- amorphous mixed oxide of indium, gallium and zinc in the atomic proportions 3:2:1, Ga atom (bonded to 5 O; 3.16 Å from the defect) at an O vacancy (charge 0; the missing O was bonded to 1 In, 1 Ga and 2 Zn; nearest metals Ga at 1.7 Å, Zn at 2.0 Å, In at 2.4 Å, Zn at 2.5 Å and Ga at 3.2 Å): LAK on r²SCAN geometries (remark: such values missed their lab check; a learned potential made the glass; the sign means little, as η is near 1) ⁷¹Ga quadrupolar coupling constant C_Q 13.5 MHz
- the reaction Ru(CH2CHCH2)2(cod)* → Ru(CH2CHCH2)2* + cod* on Ru(0001) precovered with 7.5 CO per nm², 1.59 nm² cell, cod: 1,5-cyclooctadiene: harmonic transition-state theory on rev-vdW-DF2 (remark: this method missed its lab check on clean surfaces' barriers; only an estimate, as no saddle converged; may be too fast, as any rise to the separated fragments isn't counted) log10(kf/s⁻¹) at 200 °C -10.9, log10(kf/s⁻¹) at 300 °C -6.5, log10(kf/s⁻¹) at 400 °C -3.4, log10 of the reactive sticking probability at 300 °C, assuming no blocking by the layer -9.0
- a-SiO2 with one OH per six Si and one extra Ga atom, in charge state +3, EF = (E_VBM + E_CBM)/2, averaged over the most favourable site per cell: r2SCAN (remark: not checked against measurements; the glass is a bond-switching model) insertion energy relative to bulk Ga 5.79 eV, solution energy with a gas-phase Ga atom as reference 2.95 eV
- a free-standing (001) film of 6 cation layers cut from polar orthorhombic (Pca21) ZrO2, polar axis c, 1×2 cell, with 2 × (OH⁻ added on the positive face and H⁺ added on the negative face), doped with 2 Gd for Zr and 1 O vacancy per 53 Å² cell, dopants in the outermost cation layer at the polarization's positive face: PBEsol on r²SCAN+rVV10 geometries (remark: not checked against measurements; includes a lasting rearrangement of the host) dissolution energy of bixbyite Gd2O3 with displaced host cations forming monoclinic ZrO2 -0.303 eV per Gd
- layered hexagonal AlN co-doped with 12.5 cat% In and 12.5 cat% Gd, held flat, relaxed lattice parameters and positions (zero stress), one Al36In6Gd6N48 SQS, no configurational averaging: LDA (remark: not checked against measurements) energy difference from the wurtzite phase, E − E_wurtzite 236.1 meV per formula unit
- a-Ga-Zn-O (cation ratio Ga:Zn = 5:1), Ga atom (bonded to 4 O; 3.64 Å from the defect) at interstitial H (charge -1; as H on metal; nearest metals Ga at 1.6 Å, Zn at 2.0 Å, Ga at 3.1 Å, Zn at 3.1 Å and Zn at 3.2 Å): HSE06 on r²SCAN geometries (remark: such values missed their lab check; a learned potential made the glass; usually not the lowest form at this charge; includes a lasting rearrangement of the glass) ⁷¹Ga quadrupolar coupling constant C_Q 18.8 MHz
- zinc-blende gallium arsenide, Ir_Ga defect, 1 × 10²⁰ cm⁻³ defects in the +1 charge state, 1 unpaired electron each, excluding scattering by free carriers: r²SCAN + T-matrix and Boltzmann transport (remark: this method missed its lab check on dopants that give free carriers; leaves out scattering by the defect's spin or reorientation; rough, as its electronic state depends on the k-points) average inverse relaxation time for phonon-defect scattering at 0.5 THz (mass term only) 0.037 ns⁻¹, average inverse relaxation time for phonon-defect scattering at 1 THz (mass term only) 1.0 ns⁻¹, average inverse relaxation time for phonon-defect scattering at 1.5 THz (mass term only) 21 ns⁻¹, average inverse relaxation time for phonon-defect scattering at 2 THz (mass term only) 62 ns⁻¹, average inverse relaxation time for phonon-defect scattering at 3 THz (mass term only) 24 ns⁻¹, average inverse relaxation time for phonon-defect scattering at 4 THz (mass term only) 8.7 ns⁻¹
- reaction Sc(N(CH3)2)3* → Sc(N(CH3)2)2* + N(CH3)2* on Al/Sc-terminated Al3Sc(111) precovered with 15.3 Al per nm², 2.03 nm² of surface per periodic cell: harmonic transition-state theory on optB88-vdW//rev-vdW-DF2 (remark: the same calculation in rev-vdW-DF2 missed its lab check on clean surfaces' barriers; the surface itself rearranges; only an estimate, as no saddle converged; may be too fast, as any rise to the separated fragments isn't counted) log10 of the probability of reaction per surface impingement from the gas at 300 °C 0.0